Computed values

When gaseous As(SMe)3⁻ (doublet, anion of: tris(methanethiolato)arsine) is calculated with ωB97X-D3(BJ), the Hirshfeld charge on As is -0.04 e, the least positive Hirshfeld charge on one methanethiolato ligand is -0.47 e, the most positive Hirshfeld charge on one methanethiolato ligand is -0.25 e, the Hirshfeld spin population ρ_spin(As) is 0.47, the lowest Hirshfeld spin population on one methanethiolato ligand is 0.07 and the highest Hirshfeld spin population on one methanethiolato ligand is 0.38.